Simulation summary

crystal, system, theory, remark, result
"a-InGaZnO4 (low density, 5.53 g/cc)", "O atom (bonded to 2 Ga and 1 Zn; 3.81 Å from the defect) at an O vacancy (charge +2; the missing O was bonded to 1 In and 3 Zn; nearest metals Zn at 2.1 Å, In at 2.2 Å, Zn at 2.7 Å, Zn at 2.8 Å and Ga at 3.3 Å)", r²SCAN, such values missed their lab check; a learned potential made the glass, C_Q(¹⁷O) 5.25 MHz; η (EFG) 0.57
amorphous Ga-Zn oxide (Ga:Zn = 1:5), "O atom (bonded to 3 Zn; 2.92 Å from the defect) at an O vacancy holding one H (charge -1; as H on metal; the missing O was bonded to 1 Ga and 2 Zn; nearest metals Zn at 1.8 Å, Zn at 2.1 Å, Zn at 2.7 Å, Zn at 2.7 Å and Ga at 2.9 Å)", HSE06 on r2SCAN geometries, "such values missed their lab check; a learned potential made the glass; metals trap two of the electrons, and in HSE06 such forms are almost never as stable as charge +1", C_Q(¹⁷O) 3.21 MHz
a-InGaZnO (In:Ga:Zn = 2:1:1), "O atom (bonded to 2 In and 1 Ga; to 2 In and 2 Ga without the defect; 3.48 Å from the defect) at interstitial H (charge +1; as a hydroxyl; nearest metals In at 2.7 Å, In at 2.7 Å, In at 2.8 Å, In at 3.2 Å and Ga at 3.4 Å)", HSE06 on r2SCAN geometries, "such values missed their lab check; a learned potential made the glass; the sign means little, as η is near 1", C_Q(¹⁷O) 4.08 MHz
amorphous Ga-Zn oxide (Ga:Zn = 2:1), "O atom (bonded to 2 Ga and 2 Zn; 3.95 Å from the defect) at interstitial H (charge -1; as a hydroxyl; nearest metals Ga at 2.4 Å, Ga at 2.4 Å, Ga at 2.5 Å, Ga at 2.5 Å and Ga at 2.6 Å)", r²SCAN, "such values missed their lab check; a learned potential made the glass; metals trap two of the electrons, and in HSE06 such forms are almost never as stable as charge +1", C_Q(¹⁷O) 1.61 MHz; η (EFG) 0.21
amorphous In-Ga-O with In:Ga = 2:1, "O atom (bonded to 4 In; to 3 In without the defect; 2.80 Å from the defect) at interstitial H (charge -1; as a hydroxyl; nearest metals Ga at 2.4 Å, In at 2.5 Å, Ga at 2.6 Å, In at 2.6 Å and In at 2.7 Å)", HSE06 on r2SCAN geometries, "such values missed their lab check; a learned potential made the glass; metals trap two of the electrons, and in HSE06 such forms are almost never as stable as charge +1", C_Q(¹⁷O) -2.64 MHz
amorphous In-Ga-Zn oxide (In:Ga:Zn = 2:2:1), "O atom (bonded to 1 In and 2 Zn at 1.90 to 2.09 Å), defect-free, quenched sample 7", LAK on r2SCAN geometries, such values missed their lab check; a learned potential made the glass, C_Q(¹⁷O) 4.86 MHz
a-InGaZnO (In:Ga:Zn = 4:1:1), "O atom (neighbours Zn at 1.94 Å (which has 4 O), Zn at 1.95 Å (4 O), In at 2.02 Å (3 O); 2.99 Å from the defect) at an O vacancy holding one H (charge -1; as H on metal; the missing O was bonded to 3 In and 1 Ga; nearest metals In at 2.2 Å, In at 2.2 Å, Ga at 2.6 Å, In at 2.9 Å and In at 3.0 Å)", HSE06 on r2SCAN geometries, "such values missed their lab check; a learned potential made the glass; metals trap two of the electrons, and in HSE06 such forms are almost never as stable as charge +1; includes a lasting rearrangement of the glass; the sign means little, as η is near 1", C_Q(¹⁷O) 4.27 MHz; η (EFG) 0.99
amorphous In-Zn-O with In:Zn = 1:3, "O atom (bonded to 1 In and 3 Zn; 3.91 Å from the defect) at an O vacancy (charge +2; the missing O was bonded to 2 In and 2 Zn; nearest metals In at 1.6 Å, Zn at 2.8 Å, In at 2.8 Å, Zn at 3.2 Å and Zn at 3.2 Å)", r²SCAN, such values missed their lab check; a learned potential made the glass; includes a lasting rearrangement of the glass, C_Q(¹⁷O) -1.60 MHz; η (EFG) 0.83
a-InGaZnO (In:Ga:Zn = 3:1:2), "O atom (bonded to 2 In and 2 Zn at 1.93 to 2.22 Å), defect-free, melt-quenched sample 2", LAK on r2SCAN geometries, such values missed their lab check; a learned potential made the glass, C_Q(¹⁷O) 3.25 MHz
a-InGaZnO (In:Ga:Zn = 1:3:6), "O atom (bonded to 1 Ga and 3 Zn; 3.24 Å from the defect) at an O vacancy (charge +2; the missing O was bonded to 1 In and 3 Zn; nearest metals Zn at 2.2 Å, In at 2.4 Å, Zn at 2.8 Å, Ga at 3.0 Å and Zn at 3.0 Å)", r²SCAN, such values missed their lab check; a learned potential made the glass, C_Q(¹⁷O) 2.30 MHz; η (EFG) 0.79
amorphous In-Zn-O with In:Zn = 1:5, "O atom (bonded to 4 Zn; 2.62 Å from the defect) at an O vacancy (charge +2; the missing O was bonded to 4 Zn; nearest metals Zn at 1.7 Å, Zn at 2.1 Å, Zn at 2.9 Å, Zn at 2.9 Å and Zn at 3.0 Å)", LAK on r2SCAN geometries, such values missed their lab check; a learned potential made the glass, C_Q(¹⁷O) -1.70 MHz
a-InGaZnO (In:Ga:Zn = 1:2:1), "O atom (bonded to 1 In, 1 Ga and 1 Zn; 2.52 Å from the defect) at an O vacancy holding one H (charge +1; as H on metal; the missing O was bonded to 1 In and 2 Ga; nearest metals Ga at 1.9 Å, In at 2.0 Å, Ga at 2.9 Å, In at 3.1 Å and Zn at 3.3 Å)", r²SCAN, such values missed their lab check; a learned potential made the glass; includes a lasting rearrangement of the glass, C_Q(¹⁷O) 5.84 MHz; η (EFG) 0.21
a-InGaZnO (In:Ga:Zn = 5:1:6), "O atom (bonded to 4 In at 2.10 to 2.60 Å), defect-free, melt-quenched sample 1", HSE06 on r2SCAN geometries, such values missed their lab check; a learned potential made the glass, C_Q(¹⁷O) 3.74 MHz
amorphous In-Zn oxide (In:Zn = 1:1), "O atom (bonded to 1 In and 3 Zn; 3.26 Å from the defect) at interstitial H (charge +1; as a hydroxyl; nearest metals Zn at 2.4 Å, In at 2.5 Å, Zn at 2.6 Å, In at 2.7 Å and Zn at 2.7 Å)", HSE06 on r2SCAN geometries, such values missed their lab check; a learned potential made the glass; includes a lasting rearrangement of the glass, C_Q(¹⁷O) 1.98 MHz
a-InGaZnO (In:Ga:Zn = 1:3:2), "O atom (bonded to 2 Ga and 1 Zn; 2.64 Å from the defect) at an O vacancy (charge +2; the missing O was bonded to 2 In and 1 Ga; nearest metals Ga at 2.0 Å, Ga at 2.4 Å, In at 2.4 Å, In at 3.0 Å and Ga at 3.0 Å)", r²SCAN, such values missed their lab check; a learned potential made the glass; includes a lasting rearrangement of the glass, C_Q(¹⁷O) 4.50 MHz; η (EFG) 0.73
a-InGaZnO (In:Ga:Zn = 10:1:1), "O atom (bonded to 3 In; 2.81 Å from the defect) at an O vacancy holding one H (charge +1; as H on metal; the missing O was bonded to 3 In; nearest metals In at 2.0 Å, In at 2.3 Å, In at 2.4 Å, In at 3.1 Å and In at 3.6 Å)", r²SCAN, such values missed their lab check; a learned potential made the glass, C_Q(¹⁷O) 4.23 MHz; η (EFG) 0.44